Computed values

Formula  Symmetry  Method  Result
ordered GeTe0.75Se0.25  #13  r2SCAN+rVV10  electron mass (at 14° from [10−1]) 0.043 m_e; electron mass (at 14° from [101]) 0.34 m_e; electron mass (along b) 1.2 m_e
LaMgAuP2  #156  DFT-r2SCAN  electron mass (in the ab plane) 0.59 m_e; electron mass (along c) 0.38 m_e
Lu3BiSn4O14  #166  DFT-r2SCAN  electron mass (in the ab plane) 0.58 m_e; electron mass (along c) 0.41 m_e
C4H8AgNO4S2  #14  r2SCAN+rVV10  electron mass (at 23° from the normal to the bc plane) 16 m_e; electron mass (along b) 23 m_e
KLi2AcBi2  P-3m1  r2SCAN+rVV10  electron mass (in the ab plane) 0.49 m_e; electron mass (along c) 1.7 m_e
AgPSe3F6  #12  r2SCAN+rVV10  electron mass (along b) 1.6 m_e; electron mass (at 12° from [101]) 1.8 m_e; electron mass (at 19° from [10−1]) 4.7 m_e
Cu11Mg4O15  Pm  DFT-r2SCAN  electron mass (at 29° from [101]) 6.4 m_e; electron mass (along b) 23 m_e; electron mass (along [10−1]) 41 m_e
K3TmY2S6  #12  r2SCAN+rVV10  electron mass (along a) 0.51 m_e; electron mass (along b) 0.51 m_e; electron mass (normal to the ab plane) 0.72 m_e
CsGaSb2  C2/c  r2SCAN+rVV10  electron mass (at 6° from the normal to the ab plane) 0.31 m_e; electron mass (at 6° from a) 0.40 m_e; electron mass (along b) 0.76 m_e
KNi2S3  #166  DFT-r2SCAN  electron mass (in the ab plane) 0.41 m_e; electron mass (along c) 1.2 m_e
Pb5SnS6  #12  r2SCAN+rVV10  electron mass (along [101]) 0.17 m_e; electron mass (along [10−1]) 0.17 m_e; electron mass (along b) 0.18 m_e
LaBi3Mn8O20  #6  r2SCAN+U  electron mass (along b) 2.2 m_e; electron mass (along a) 6.0 m_e
Ca3Mn2Si4O14  #15  r2SCAN+U  electron mass (along c) 5.0 m_e; electron mass (along b) 19 m_e
Ga2Te2Se  #44  r2SCAN+rVV10  electron mass (along b) 0.24 m_e; electron mass (along a) 0.27 m_e; electron mass (along c) 0.84 m_e
Lu15ScO24  #5  DFT-r2SCAN  electron mass (at 8° from c) 0.46 m_e; electron mass (across that direction) 0.47 m_e
KNaIrCl6  #163  r2SCAN+rVV10  electron mass (in the ab plane) 9.1 m_e; electron mass (along c) 17 m_e
C15H11NOS2  P-1  r2SCAN+rVV10  electron mass (at 2° from a) 2.1 m_e; electron mass (at 13° from [011]) 18 m_e; electron mass (at 4° from [01−1]) 36 m_e
MgB12C2  #74  DFT-r2SCAN  electron mass (along b) 0.33 m_e; electron mass (along a) 0.80 m_e; electron mass (along c) 0.94 m_e
Li2PdF5  #63  DFT-r2SCAN  electron mass (along c) 1.6 m_e; electron mass (along b) 3.8 m_e; electron mass (along a) 18 m_e
NaAc2WO6  R-3  r2SCAN+U  electron mass (in the ab plane) 3.7 m_e; electron mass (along c) 2.7 m_e
Ba2PaSb3  #12  r2SCAN+rVV10  electron mass (at 8° from [101]) 0.97 m_e; electron mass (along b) 1.2 m_e; electron mass (at 6° from [10−1]) 2.0 m_e
Mn13Cr3O32  C2/m  r2SCAN+U  electron mass (at 6° from the normal to the bc plane) 4.4 m_e; electron mass (along b) 15 m_e; electron mass (at 6° from c) 15 m_e
forsterite (Mg2SiO4)  Pnma  DFT-r2SCAN  electron mass (along b) 0.42 m_e; electron mass (along c) 0.43 m_e; electron mass (along a) 0.45 m_e
CaYAgSe3  #12  DFT-r2SCAN  electron mass (along c) 0.32 m_e; electron mass (along b) 0.33 m_e; electron mass (normal to the bc plane) 1.1 m_e
C12H12N2O5SZn  #2  r2SCAN+rVV10  electron mass (at 9° from c) 4.9 m_e; electron mass (at 14° from the normal to the bc plane) 10 m_e
Tl2PuSbTe4  #10  r2SCAN+rVV10  electron mass (along b) 3.0 m_e; electron mass (at 12° from [101]) 5.8 m_e; electron mass (at 16° from [10−1]) 11 m_e
C18H9Cl2N3O3  #2  r2SCAN+rVV10  electron mass (at 6° from a) 17 m_e
Ag2Mn3V3O12  #15  r2SCAN+U  electron mass (at 2° from a) 2.9 m_e; electron mass (at 2° from the normal to the ab plane) 11 m_e; electron mass (along b) 43 m_e
warwickite-type MgScO(BO3)  -  DFT-r2SCAN  electron mass (along b) 1.1 m_e; electron mass (along c) 6.2 m_e; electron mass (along a) 7.0 m_e
C6H13N15O5  #2  r2SCAN+rVV10  electron mass (at 2° from [1−10]) 13 m_e; electron mass (at 6° from [111]) 27 m_e; electron mass (at 15° from [11−1]) 47 m_e
C15H16O3S  #7  r2SCAN+rVV10  electron mass (along b) 1.3 m_e; electron mass (along c) 9.1 m_e
La3TiO4Cl5  Pnma  DFT-r2SCAN  electron mass (along b) 1.1 m_e; electron mass (along c) 9.0 m_e